Computed values

Task: estimate the GGA-PBEsol result for tetragonal LaZr8(001) (I4/mmm, No. 139) (6.8 Å thick film).
Answer: DOS within ~0.2 eV of EF 1.666 states/eV per atom

Task: estimate the r²SCAN result for rhombohedral PtAl4Si(10-10) (R-3m, No. 166) (3.7 Å thick film).
Answer: DOS within ~0.2 eV of EF 0.361 states/eV per atom

Q: What does HSE12s+SOC give for monoclinic Ti2Mo3Si4(100) (P21/c, No. 14) (12.3 Å thick film)?
A: The DOS within ~0.2 eV of EF is 0.510 states/eV per atom.

Q: What does DFT-LDA give for orthorhombic MgY3Pd2CuAl2 (Amm2, No. 38)?
A: The DOS within ~0.2 eV of EF is 0.639 states/eV per atom.

Task: estimate the HSE result for hexagonal La3NiSn(10-10) (P63/mmc, No. 194) (19.2 Å thick film).
Answer: DOS within ~0.2 eV of EF 0.777 states/eV per atom

Task: estimate the r²SCAN result for monoclinic In3Se2S2(001) (C2/m, No. 12) (19.9 Å thick film).
Answer: DOS within ~0.2 eV of EF 0.201 states/eV per atom

Q: What does vdW-DF2 give for cubic TaRu2Fe (Fm-3m, No. 225)?
A: The DOS within ~0.2 eV of EF is 0.724 states/eV per atom, the average electron speed at the Fermi level is 2.929 10⁵ m/s, the spin polarization near the Fermi level is -35.73 % and the largest atomic spin magnetic moment is 3.105 μ_B.

Q: What does r²SCAN give for the (001) surface of Mn5Ga6 (Immm) (11.8 Å film)?
A: The DOS within ~0.2 eV of EF is 0.505 states/eV per atom, the spin polarization near the Fermi level is -31.59 % and the largest atomic spin magnetic moment is 3.991 μ_B.

Task: estimate the HSE result for a (010) film of MgPdF4 (about 13 Å thick ({110} on the underlying tetragonal axes)).
Answer: DOS within ~0.2 eV of EF 0.256 states/eV per atom

Q: What does HSE give for trigonal AuAg4In(11-20) (P3m1, No. 156) (4.4 Å thick film) (remark: doubtful)?
A: The DOS within ~0.2 eV of EF is 0.294 states/eV per atom.

Task: estimate the HISS result for a (10-10) slab of Ni6Zn2Ge (~12 Å thick, indexed on the ordered crystal's axes, outermost Ni replaced by Pd).
Answer: DOS within ~0.2 eV of EF 0.406 states/eV per atom

Q: What does GGA-PBEsol give for tetragonal SrRh2SiGe(110) (P4/nmm, No. 129) (8.5 Å thick film)?
A: The DOS within ~0.2 eV of EF is 0.502 states/eV per atom.

Task: estimate the r2SCAN+SOC result for monoclinic YPt2In(010) (P21/m, No. 11) (10.9 Å thick film) (remark: doubtful).
Answer: DOS within ~0.2 eV of EF 0.503 states/eV per atom

Q: What does AM05 give for tetragonal Cu4Zn5(110) (I4/mmm, No. 139) (11.2 Å thick film) (remark: doubtful)?
A: The DOS within ~0.2 eV of EF is 0.242 states/eV per atom.

Task: estimate the r²SCAN result for a (110) slab of CaLaPdAu (around 10 angstroms thick, outermost gold swapped out for nickel).
Answer: DOS within ~0.2 eV of EF 0.730 states/eV per atom

Q: What does r²SCAN give for a (100) slab of Mg3Pt7 (approx. thickness: 14 Å, orientation: {110} (parent cubic basis))?
A: The DOS within ~0.2 eV of EF is 0.607 states/eV per atom.

Task: estimate the r²SCAN result for tetragonal Ca2YZn3 (P4/mmm, No. 123).
Answer: DOS within ~0.2 eV of EF 0.618 states/eV per atom

Task: estimate the vdW-DF-C09 result for rhombohedral Co3Ni(11-20) (R-3m, No. 166) (7.3 Å thick film).
Answer: DOS within ~0.2 eV of EF 1.190 states/eV per atom, spin polarization near the Fermi level -77.68 % and largest atomic spin magnetic moment 1.853 μ_B

Q: What does r²SCAN give for the (11-20) surface of Ba2Rh (P-3m1) (6.6 Å film)?
A: The DOS within ~0.2 eV of EF is 0.813 states/eV per atom.

Q: What does HSEsol give for the (010) surface of HfRuSi (Pnma) (6.1 Å film)?
A: The DOS within ~0.2 eV of EF is 0.428 states/eV per atom.

Task: estimate the BLYP result for the (001) surface of PdHg (P213) (13.0 Å film).
Answer: DOS within ~0.2 eV of EF 0.281 states/eV per atom

Q: What does r²SCAN give for tetragonal Mg5La2Y(110) (I4/mmm, No. 139) (10.3 Å thick film)?
A: The DOS within ~0.2 eV of EF is 0.770 states/eV per atom.

Task: estimate the HSEsol result for monoclinic Ca2Cu2Ga(010) (C2/c, No. 15) (8.3 Å thick film).
Answer: DOS within ~0.2 eV of EF 0.469 states/eV per atom

Q: What does GGA-PBEsol give for tetragonal Y5AuSe4 (I4/m, No. 87)?
A: The DOS within ~0.2 eV of EF is 0.348 states/eV per atom, the arithmetic mean of the Voigt and Reuss shear moduli is 42.66 GPa, the Young's modulus (Voigt–Reuss–Hill average) is 109.1 GPa, the elastic modulus C11 is 171.4 GPa, the elastic modulus C12 is 49.36 GPa and the elastic modulus C13 is 24.69 GPa.

Q: What does WC give for a (001) slab of MgZrSb (~7 Å thick, indexed on the ordered crystal's axes, outermost Mg replaced by Lu)?
A: The DOS within ~0.2 eV of EF is 0.983 states/eV per atom.

Q: What does GGA-PBEsol give for tetragonal PdPb2 (I4/mcm, No. 140)?
A: The DOS within ~0.2 eV of EF is 0.489 states/eV per atom.

Q: What does r2SCAN+rVV10 give for the (100) surface of CrIr2Rh (I-4m2) (7.5 Å film)?
A: The DOS within ~0.2 eV of EF is 1.181 states/eV per atom, the spin polarization near the Fermi level is 35.68 % and the largest atomic spin magnetic moment is 3.521 μ_B.

Q: What does r2SCAN+D3(BJ) give for tetragonal Cs2IrFCl5 (I4mm, No. 107)?
A: The DOS within ~0.2 eV of EF is 0.610 states/eV per atom, the spin polarization near the Fermi level is -98.89 % and the largest atomic spin magnetic moment is 0.514 μ_B.

Task: estimate the TM result for monoclinic MgCoGa2(010) (P21/c, No. 14) (10.7 Å thick film).
Answer: DOS within ~0.2 eV of EF 0.520 states/eV per atom

Q: What does DFT-LDA give for tetragonal CoNi2Al2(001) (I4/mmm, No. 139) (21.5 Å thick film)?
A: The DOS within ~0.2 eV of EF is 0.561 states/eV per atom.

Task: estimate the WC result for tetragonal Hf4TaN4(001) (I4/m, No. 87) (6.8 Å thick film).
Answer: DOS within ~0.2 eV of EF 0.489 states/eV per atom

Task: estimate the MS0 result for HfRhCoGa (F-43m).
Answer: DOS within ~0.2 eV of EF 0.281 states/eV per atom, average electron speed at the Fermi level 4.800 10⁵ m/s, spin polarization near the Fermi level 93.48 % and largest atomic spin magnetic moment 1.273 μ_B